Calculated properties

Cs3AuO (cesium gold oxide) in P63/mmc, No. 194 by HSE → computed lowest direct bandgap 2.44 eV